Computed values

Within DFT (r2SCAN), $\mathrm{Se_{O}}$ in quartz (silica) (P3$_2$21) (defect charge of 0) is found to have a Bader charge of Si (mean over 2 atoms 2.2 Å from the defect's centre) of 3.06 e, a Bader charge of O (one atom 2.9 Å from the defect's centre) of -1.62 e, a Bader charge of O (one atom 3.0 Å from the defect's centre) of -1.62 e, a Bader charge of O (mean over 4 atoms 3.1 Å from the defect's centre) of -1.62 e, a Bader charge of O (mean over 3 atoms 3.2 Å from the defect's centre) of -1.62 e and a Bader charge of Si (one atom 3.2 Å from the defect's centre) of 3.23 e. Within r²SCAN on r²SCAN+rVV10 geometries, a surface Si atom (bonded to 3 Si, and to Br of the adsorbate; 0.3 Å below the adsorbate-free surface's top heavy atom) beside reacted SiBr4 (split into Br3Si (on Si) and Br (on Si)) on bare Si(100), with buckled dimers (p(2×2)) (coverage 0.85 per nm²) (remark: other products may be lower) is found to have a Bader charge of Si (ground state) of 0.48 e and a Bader charge of Si (with the core hole, counting its charge) of -0.70 e. A surface Si atom (bonded to H, 2 Si and 4 Ti; level with the adsorbate-free surface's top heavy atom) beside reacted SiHMe3 (split into C3H9Si (on Si and Ti) and H (on Si and Ti)) on bare C54-TiSi2(001) (coverage 0.64 per nm²) was studied in r²SCAN on r²SCAN+rVV10 geometries (remark: the thin slab distorts; the surface is metastable, as it has a lower form; other products may be lower), where its Bader charge of Si (ground state) equals -0.07 e and its Bader charge of Si (with the core hole, counting its charge) equals -0.73 e. Within DFT (r2SCAN), the ($\mathrm{P_{Si}}$–$\mathrm{H_{i}}$) defect complex in 4H-silicon carbide (P6$_3$mc) (4H, q = 0, Si site (4 × C at 1.89–1.90 Å)) is found to have a Bader charge of Si (mean over 2 atoms 3.3 Å from the defect's centre) of 2.75 e, a Bader charge of Si (one atom 3.4 Å from the defect's centre) of 2.73 e and a Bader charge of C (one atom 4.1 Å from the defect's centre) of -2.73 e. A surface Si atom (bonded to 3 Co and 3 Si, and to Al of the adsorbate; level with the adsorbate-free surface's top heavy atom) beside intact adsorbed AlEt3 on bare CoSi2(111), ending in a Si-Co-Si trilayer (coverage 0.91 per nm²) was studied in r²SCAN on r²SCAN+rVV10 geometries (remark: at best metastable, as a reacted form is lower), where its Bader charge of Si (ground state) equals 0.21 e and its Bader charge of Si (with the core hole, counting its charge) equals -0.68 e. A surface Si atom (bonded to 3 N, and to Cl of the adsorbate; 0.3 Å below the adsorbate-free surface's top heavy atom; Si-N 1.69 to 1.75 Å, Si-adsorbate Cl 2.17 Å) beside intact adsorbed AlCl3 on bare (0001) face of beta-Si$_3$N$_4$ (θ = 0.67 nm⁻²) was studied in r²SCAN on r²SCAN+rVV10 geometries (remark: the surface is metastable, as it has a lower form; at best metastable, as a reacted form is lower), where its Bader charge of Si (ground state) equals 3.02 e and its Bader charge of Si (with the core hole, counting its charge) equals 2.81 e. A surface Si atom (bonded to 4 Ni and Si, and to Cl of the adsorbate; 0.1 Å above the adsorbate-free surface's top heavy atom) beside reacted HCl (split into Cl (on Si) and H (on Si)) on clean NiSi(010) surface (indexed in Pnma with b as the shortest axis) (θ = 0.89 nm⁻²) was studied in r²SCAN on r²SCAN+rVV10 geometries (remark: the thin slab distorts; the surface is metastable, as it has a lower form; other products may be lower), where its Bader charge of Si (ground state) equals 0.89 e and its Bader charge of Si (with the core hole, counting its charge) equals 0.11 e. Within r²SCAN on r²SCAN+rVV10 geometries, a Si atom (in C4H12NSi; bonded to 2 H and N, and to O of the surface) of the adsorbed product of the step O-H* + SiH2(NEt2)2 → O-SiH2(NEt2)* + HNEt2 on hydroxylated m-ZrO$_2$(-111) slab with 4.5 bridge-bonded OH per nm² of surface (θ = 0.75 nm⁻²) (remark: the product may have lower forms) is found to have a Bader charge of Si (ground state) of 2.88 e, a Bader charge of Si (with the core hole, counting its charge) of 2.46 e and an adsorbate's gain of Bader electrons with the core hole (which overstates the charge transfer) of 0.30. A Si atom (in ISi; bonded to I, and to 2 Ru of the surface) of reacted SiI4 (split into ISi (on Ru) and 3 × I (on Ru)) on bare, unpassivated (110) RuAl (θ = 1.00 nm⁻²) was studied in r²SCAN on r²SCAN+rVV10 geometries (remark: other products may be lower), where its Bader charge of Si (ground state) equals 0.93 e, its Bader charge of Si (with the core hole, counting its charge) equals -0.19 e and its adsorbate's gain of Bader electrons with the core hole (which overstates the charge transfer) equals 1.74.